DFT results

| compound | case | functional | remark | result |
|---|---|---|---|---|
| a Ga dangling bond (backed by three N) near the interface of Si3N4 on the polar faces of GaN | 0.6 Å into the GaN from interface 1, the Ga face, (0001), of GaN against Si3N4 | HSE06 | one site in one model; this method failed its lab check on Si and SiC | ε(+1/0) − E_VBM, GaN 2.56 eV; Ec − E(+1/0), GaN 0.65 eV; (+1/0) charge transition level above the VBM of amorphous Si₃N₄ 2.02 eV; Ec − E(+1/0), amorphous Si₃N₄ 2.42 eV; ε(0/-1) − E_VBM, GaN 3.11 eV; Ec − E(0/-1), GaN 0.10 eV |
| near-interface H interstitial at Al₂O₃ on GaN(0001) | 5.1 Å into GaN from interface 2, N face (000-1) of GaN against Al₂O₃, bonded to 1 N at charge +1 and to 3 Ga at charge -1 | HISS | one site in one model; a metastable level in HSE06; the same calculation in HSE06 missed its lab check | ε(0/-1) − E_VBM, GaN 2.35 eV |
| single nitrogen vacancy near the interface of fully strained Al₀.₂₅Ga₀.₇₅N on (0001)-oriented GaN | 3.5 Å inside Al₀.₂₅Ga₀.₇₅N, measured from interface 1 with the Ga-polar (0001) face of GaN, bonded to 1 Al and 3 Ga | r2SCAN | one site in one model; one charge is only metastable; the same calculation in HSE06 missed its lab check | ε(+2/+1) − E_VBM, GaN -0.02 eV; ε(+1/0) − E_VBM, GaN 2.58 eV; ε(0/-1) − E_VBM, GaN 2.83 eV |
| an O vacancy near the interface of SiO2 on GaN(1-100) | 1.4 Å into the amorphous SiO2 from interface 2, at a site bonded to 2 Si | HSE06 | one site in one model; this method missed its lab check | ε(+2/0) − E_VBM, GaN 1.60 eV; Ec − E(+2/0), GaN 1.61 eV; (+2/0) charge transition level above the VBM of amorphous SiO₂ 2.82 eV; Ec − E(+2/0), amorphous SiO₂ 4.65 eV |